GaAlZn4La6 (space group No. 139)
functional: r²SCAN
density: 6.166 g/cm³
mean distance to the nearest neighbour: 3.254 Å
lattice constant a: 5.282 Å
lattice constant c: 23.00 Å
mean distance from Ga to its 8 nearest neighbours: 3.278 Å
mean distance from Al to its 8 nearest neighbours: 3.278 Å

K3Hf2ZrTe6 (space group Cm)
functional: r²SCAN
density: 5.874 g/cm³
mean distance to the nearest neighbour: 3.054 Å
lattice constant a: 7.179 Å
lattice constant b: 12.43 Å
lattice constant c: 8.764 Å
β of the conventional cell: 105.8 °

PtMn3C (space group No. 115)
functional: GGA-PBEsol
density: 10.97 g/cm³
mean distance to the nearest neighbour: 2.062 Å
lattice constant a: 3.830 Å
lattice constant c: 3.836 Å
mean distance from the C site to its 6 nearest neighbours: 1.918 Å

Mg2Sr3BaP4 (space group No. 8)
functional: r²SCAN
density: 3.408 g/cm³
mean distance to the nearest neighbour: 2.793 Å
lattice constant a: 16.30 Å
lattice constant b: 4.353 Å
lattice constant c: 7.869 Å
β of the conventional cell: 90.83 °

K2Mg3PbP4 (space group C222)
functional: r²SCAN
density: 3.040 g/cm³
mean distance to the nearest neighbour: 2.810 Å
lattice constant a: 6.105 Å
lattice constant b: 14.13 Å
lattice constant c: 6.109 Å
mean distance from the Pb site to its 4 nearest neighbours: 2.633 Å

Ni2SrSi (space group No. 166)
functional: r²SCAN
density: 5.296 g/cm³
mean distance to the nearest neighbour: 2.495 Å
lattice constant a: 4.009 Å
lattice constant c: 15.76 Å
mean distance from the Si site to its 6 nearest neighbours: 2.339 Å

AlPtV (space group No. 216)
functional: r²SCAN
density: 9.042 g/cm³
mean distance to the nearest neighbour: 2.535 Å
lattice constant a: 5.853 Å
mean distance from the V site to its 4 nearest neighbours: 2.535 Å

FeRuZrGe (space group No. 216)
functional: r²SCAN
density: 9.268 g/cm³
mean distance to the nearest neighbour: 2.653 Å
lattice constant a: 6.126 Å
mean distance from the Ge site to its 8 nearest neighbours: 2.653 Å

RhIr3Fe (space group No. 8)
functional: r²SCAN
remark: not the ground state
density: 17.71 g/cm³
mean distance to the nearest neighbour: 2.661 Å
lattice constant a: 8.483 Å
lattice constant b: 3.827 Å
lattice constant c: 5.994 Å
β of the conventional cell: 134.9 °

BaSiS3 (space group No. 12)
functional: r²SCAN
density: 3.416 g/cm³
mean distance to the nearest neighbour: 2.330 Å
lattice constant a: 11.01 Å
lattice constant b: 9.010 Å
lattice constant c: 5.132 Å
β of the conventional cell: 92.38 °

Cd3Ir2Fe (space group No. 123)
functional: r²SCAN
remark: not the ground state
density: 13.08 g/cm³
mean distance to the nearest neighbour: 2.762 Å
lattice constant a: 3.325 Å
lattice constant c: 8.928 Å
mean distance from the Cd site to its first shell of neighbours: 2.924 Å

gadolinium oxide (Gd2O3) (space group No. 167)
functional: GGA-PBEsol
density: 8.050 g/cm³
mean distance to the nearest neighbour: 2.262 Å
lattice constant a: 5.860 Å
lattice constant c: 15.09 Å
mean distance from Gd to its 6 nearest neighbours: 2.317 Å
lab value: Gd2O3 (phase not stated): density 7.41 g/cm³ (theoretical density)

CuNiTiMg (space group No. 216)
functional: r²SCAN
density: 5.830 g/cm³
mean distance to the nearest neighbour: 2.620 Å
lattice constant a: 6.051 Å
mean distance from the Ti site to its 8 nearest neighbours: 2.620 Å

MnPd5 (space group P-62m)
functional: r²SCAN
remark: not the ground state
density: 10.86 g/cm³
mean distance to the nearest neighbour: 2.761 Å
lattice constant a: 4.799 Å
lattice constant c: 4.502 Å
mean distance from the Mn site to its 12 nearest neighbours: 2.766 Å

Pt2InSi2 (space group No. 12)
functional: r²SCAN
density: 10.87 g/cm³
mean distance to the nearest neighbour: 2.509 Å
lattice constant a: 5.635 Å
lattice constant b: 6.845 Å
lattice constant c: 4.819 Å
β of the conventional cell: 112.8 °

NbInNa2O4 (space group No. 121)
functional: r²SCAN
density: 4.021 g/cm³
mean distance to the nearest neighbour: 2.087 Å
lattice constant a: 5.837 Å
lattice constant c: 7.702 Å
mean distance from the In site to its 8 nearest neighbours: 2.996 Å